Calculated properties

Ba2Hf3O8 [C2/m]
functional: DFT (r2SCAN)
11 component of the elastic stiffness tensor in Voigt notation: 146 GPa
12 component of the elastic stiffness tensor in Voigt notation: 59.8 GPa
13 component of the elastic stiffness tensor in Voigt notation: 81.8 GPa
22 component of the elastic stiffness tensor in Voigt notation: 212 GPa
23 component of the elastic stiffness tensor in Voigt notation: 99.3 GPa
33 component of the elastic stiffness tensor in Voigt notation: 193 GPa

spinel CdAl2S4 [Fd-3m]
functional: DFT (r2SCAN)
11 component of the elastic stiffness tensor in Voigt notation: 113 GPa
12 component of the elastic stiffness tensor in Voigt notation: 76.4 GPa
44 component of the elastic stiffness tensor in Voigt notation: 57.6 GPa

kieserite-type ZnSeO$_4$·H$_2$O
functional: DFT (r2SCAN)
46 component of the elastic stiffness tensor in Voigt notation: 5.3 GPa

K$_3$GdSi$_2$O$_7$ [P6$_3$/mcm]
functional: DFT (r2SCAN)
11 component of the elastic stiffness tensor in Voigt notation: 152 GPa
12 component of the elastic stiffness tensor in Voigt notation: 66.4 GPa
13 component of the elastic stiffness tensor in Voigt notation: 57.1 GPa
33 component of the elastic stiffness tensor in Voigt notation: 167 GPa
44 component of the elastic stiffness tensor in Voigt notation: 45.2 GPa

hexagonal-diamond Ge [P6$_3$/mmc]
functional: DFT (r2SCAN)
11 component of the elastic stiffness tensor in Voigt notation: 153 GPa
12 component of the elastic stiffness tensor in Voigt notation: 37.1 GPa
13 component of the elastic stiffness tensor in Voigt notation: 20.7 GPa
33 component of the elastic stiffness tensor in Voigt notation: 175 GPa
44 component of the elastic stiffness tensor in Voigt notation: 44.5 GPa

CaScPt$_2$Ga$_2$ [P$\bar{3}$m1]
functional: DFT (r2SCAN)
11 component of the elastic stiffness tensor in Voigt notation: 186 GPa
12 component of the elastic stiffness tensor in Voigt notation: 105 GPa
13 component of the elastic stiffness tensor in Voigt notation: 55.9 GPa
33 component of the elastic stiffness tensor in Voigt notation: 84.5 GPa
44 component of the elastic stiffness tensor in Voigt notation: 27.7 GPa
14 component of the elastic stiffness tensor in Voigt notation: 1.5 GPa

FeTaO$_4$ [P2/c]
functional: r2SCAN+U
11 component of the elastic stiffness tensor in Voigt notation: 306 GPa
12 component of the elastic stiffness tensor in Voigt notation: 171 GPa
13 component of the elastic stiffness tensor in Voigt notation: 166 GPa
22 component of the elastic stiffness tensor in Voigt notation: 311 GPa
23 component of the elastic stiffness tensor in Voigt notation: 132 GPa
33 component of the elastic stiffness tensor in Voigt notation: 354 GPa

NbS3-I [P-1]
functional: r2SCAN+rVV10
11 component of the elastic stiffness tensor in Voigt notation: 141 GPa
12 component of the elastic stiffness tensor in Voigt notation: 20.3 GPa
13 component of the elastic stiffness tensor in Voigt notation: 9.4 GPa
22 component of the elastic stiffness tensor in Voigt notation: 187 GPa
23 component of the elastic stiffness tensor in Voigt notation: 24.3 GPa
33 component of the elastic stiffness tensor in Voigt notation: 51.4 GPa

Sr$_2$GaSiP [P2$_1$/m]
functional: r2SCAN+rVV10
46 component of the elastic stiffness tensor in Voigt notation: -2.2 GPa

Pd₆AuTe [Fm3̄m, cubic]
functional: DFT (r2SCAN)
11 component of the elastic stiffness tensor in Voigt notation: 183 GPa
12 component of the elastic stiffness tensor in Voigt notation: 152 GPa
44 component of the elastic stiffness tensor in Voigt notation: 54.4 GPa

KZnSb [P6$_3$/mmc]
functional: r2SCAN+rVV10
11 component of the elastic stiffness tensor in Voigt notation: 95.8 GPa
12 component of the elastic stiffness tensor in Voigt notation: 27.6 GPa
13 component of the elastic stiffness tensor in Voigt notation: 9.3 GPa
33 component of the elastic stiffness tensor in Voigt notation: 33.0 GPa
44 component of the elastic stiffness tensor in Voigt notation: 14.7 GPa

AgInTeS [Cc]
functional: r2SCAN+rVV10
11 component of the elastic stiffness tensor in Voigt notation: 68.5 GPa
12 component of the elastic stiffness tensor in Voigt notation: 34.5 GPa
13 component of the elastic stiffness tensor in Voigt notation: 43.9 GPa
22 component of the elastic stiffness tensor in Voigt notation: 73.2 GPa
23 component of the elastic stiffness tensor in Voigt notation: 47.1 GPa
33 component of the elastic stiffness tensor in Voigt notation: 60.8 GPa

BaAl(PO$_4$)$_2$ [P$\bar{3}$m1]
functional: DFT (r2SCAN)
11 component of the elastic stiffness tensor in Voigt notation: 208 GPa
12 component of the elastic stiffness tensor in Voigt notation: 89.9 GPa
13 component of the elastic stiffness tensor in Voigt notation: 42.2 GPa
33 component of the elastic stiffness tensor in Voigt notation: 85.4 GPa
44 component of the elastic stiffness tensor in Voigt notation: 35.8 GPa
14 component of the elastic stiffness tensor in Voigt notation: 3.5 GPa

Nb4AuAlC2 [P-6m2]
functional: DFT (r2SCAN)
11 component of the elastic stiffness tensor in Voigt notation: 330 GPa
12 component of the elastic stiffness tensor in Voigt notation: 116 GPa
13 component of the elastic stiffness tensor in Voigt notation: 140 GPa
33 component of the elastic stiffness tensor in Voigt notation: 312 GPa
44 component of the elastic stiffness tensor in Voigt notation: 108 GPa

AuAsTe [P$\bar{1}$]
functional: r2SCAN+rVV10
45 component of the elastic stiffness tensor in Voigt notation: 1.9 GPa
46 component of the elastic stiffness tensor in Voigt notation: 0.3 GPa
56 component of the elastic stiffness tensor in Voigt notation: 3.0 GPa

Ti$_6$PdAl [C2/m]
functional: DFT (r2SCAN)
44 component of the elastic stiffness tensor in Voigt notation: 57.6 GPa
55 component of the elastic stiffness tensor in Voigt notation: 44.0 GPa
66 component of the elastic stiffness tensor in Voigt notation: 40.5 GPa
15 component of the elastic stiffness tensor in Voigt notation: 2.5 GPa
25 component of the elastic stiffness tensor in Voigt notation: -9.3 GPa
35 component of the elastic stiffness tensor in Voigt notation: 12.2 GPa

Ba$_2$Fe$_7$O$_{18}$ [P$\bar{1}$]
functional: r2SCAN+U
44 component of the elastic stiffness tensor in Voigt notation: 62.8 GPa
55 component of the elastic stiffness tensor in Voigt notation: 73.7 GPa
66 component of the elastic stiffness tensor in Voigt notation: 80.6 GPa
14 component of the elastic stiffness tensor in Voigt notation: 5.9 GPa
15 component of the elastic stiffness tensor in Voigt notation: -10.9 GPa
16 component of the elastic stiffness tensor in Voigt notation: -9.8 GPa

TlCuTc2O8 [C2/m]
functional: DFT (r2SCAN)
46 component of the elastic stiffness tensor in Voigt notation: 2.9 GPa

Sc4SiSe3 [I4/mmm]
functional: DFT (r2SCAN)
11 component of the elastic stiffness tensor in Voigt notation: 207 GPa
12 component of the elastic stiffness tensor in Voigt notation: 30.6 GPa
13 component of the elastic stiffness tensor in Voigt notation: 30.3 GPa
33 component of the elastic stiffness tensor in Voigt notation: 172 GPa
44 component of the elastic stiffness tensor in Voigt notation: 42.5 GPa
66 component of the elastic stiffness tensor in Voigt notation: 44.2 GPa

Y$_2$MgAu$_4$Si$_3$ [P$\bar{4}$m2]
functional: DFT (r2SCAN)
11 component of the elastic stiffness tensor in Voigt notation: 178 GPa
12 component of the elastic stiffness tensor in Voigt notation: 68.2 GPa
13 component of the elastic stiffness tensor in Voigt notation: 91.6 GPa
33 component of the elastic stiffness tensor in Voigt notation: 168 GPa
44 component of the elastic stiffness tensor in Voigt notation: 47.5 GPa
66 component of the elastic stiffness tensor in Voigt notation: 50.2 GPa

W3NiP4 [Pm]
functional: DFT (r2SCAN)
11 component of the elastic stiffness tensor in Voigt notation: 295 GPa
12 component of the elastic stiffness tensor in Voigt notation: 154 GPa
13 component of the elastic stiffness tensor in Voigt notation: 182 GPa
22 component of the elastic stiffness tensor in Voigt notation: 273 GPa
23 component of the elastic stiffness tensor in Voigt notation: 128 GPa
33 component of the elastic stiffness tensor in Voigt notation: 372 GPa

rhombohedral graphite (C) [R$\bar{3}$m]
functional: r2SCAN+rVV10
11 component of the elastic stiffness tensor in Voigt notation: 1104 GPa
12 component of the elastic stiffness tensor in Voigt notation: 189 GPa
13 component of the elastic stiffness tensor in Voigt notation: -4.6 GPa
33 component of the elastic stiffness tensor in Voigt notation: 40.7 GPa
44 component of the elastic stiffness tensor in Voigt notation: 5.0 GPa
14 component of the elastic stiffness tensor in Voigt notation: 1.6 GPa

MgGaAlTe$_2$Se$_2$ [C2]
functional: r2SCAN+rVV10
44 component of the elastic stiffness tensor in Voigt notation: 29.7 GPa
55 component of the elastic stiffness tensor in Voigt notation: 15.2 GPa
66 component of the elastic stiffness tensor in Voigt notation: 27.9 GPa
15 component of the elastic stiffness tensor in Voigt notation: -1.9 GPa
25 component of the elastic stiffness tensor in Voigt notation: -0.5 GPa
35 component of the elastic stiffness tensor in Voigt notation: 1.3 GPa

Zr(SeO$_3$)$_2$ [P2$_1$/c]
functional: DFT (r2SCAN)
46 component of the elastic stiffness tensor in Voigt notation: 30.2 GPa

BaCa$_4$Ag$_5$ [P4/mmm]
functional: DFT (r2SCAN)
11 component of the elastic stiffness tensor in Voigt notation: 52.9 GPa
12 component of the elastic stiffness tensor in Voigt notation: 27.7 GPa
13 component of the elastic stiffness tensor in Voigt notation: 27.9 GPa
33 component of the elastic stiffness tensor in Voigt notation: 57.2 GPa
44 component of the elastic stiffness tensor in Voigt notation: 18.0 GPa
66 component of the elastic stiffness tensor in Voigt notation: 16.6 GPa

Ti$_5$Au$_2$C$_3$ [R$\bar{3}$m]
functional: DFT (r2SCAN)
11 component of the elastic stiffness tensor in Voigt notation: 311 GPa
12 component of the elastic stiffness tensor in Voigt notation: 134 GPa
13 component of the elastic stiffness tensor in Voigt notation: 102 GPa
33 component of the elastic stiffness tensor in Voigt notation: 338 GPa
44 component of the elastic stiffness tensor in Voigt notation: 56.6 GPa
14 component of the elastic stiffness tensor in Voigt notation: -0.8 GPa

Mg$_6$Pd$_2$Au [P4$_2$/mnm]
functional: DFT (r2SCAN)
11 component of the elastic stiffness tensor in Voigt notation: 119 GPa
12 component of the elastic stiffness tensor in Voigt notation: 37.3 GPa
13 component of the elastic stiffness tensor in Voigt notation: 51.2 GPa
33 component of the elastic stiffness tensor in Voigt notation: 103 GPa
44 component of the elastic stiffness tensor in Voigt notation: 40.7 GPa
66 component of the elastic stiffness tensor in Voigt notation: 15.2 GPa

TiVB3 [Cmcm]
functional: DFT (r2SCAN)
44 component of the elastic stiffness tensor in Voigt notation: 256 GPa
55 component of the elastic stiffness tensor in Voigt notation: 282 GPa
66 component of the elastic stiffness tensor in Voigt notation: 246 GPa

WMo4Rh5 [P4/mmm]
functional: DFT (r2SCAN)
11 component of the elastic stiffness tensor in Voigt notation: 594 GPa
12 component of the elastic stiffness tensor in Voigt notation: 94.5 GPa
13 component of the elastic stiffness tensor in Voigt notation: 197 GPa
33 component of the elastic stiffness tensor in Voigt notation: 494 GPa
44 component of the elastic stiffness tensor in Voigt notation: 194 GPa
66 component of the elastic stiffness tensor in Voigt notation: 76.0 GPa

Ca6AsP2N [P21/c]
functional: DFT (r2SCAN)
46 component of the elastic stiffness tensor in Voigt notation: -4.4 GPa

Al$_3$Ge [Pm$\bar{3}$m]
functional: DFT (r2SCAN)
11 component of the elastic stiffness tensor in Voigt notation: 87.6 GPa
12 component of the elastic stiffness tensor in Voigt notation: 78.0 GPa
44 component of the elastic stiffness tensor in Voigt notation: 25.1 GPa

NdCrOS$_2$ [C2/m]
functional: DFT (r2SCAN)
46 component of the elastic stiffness tensor in Voigt notation: -1.5 GPa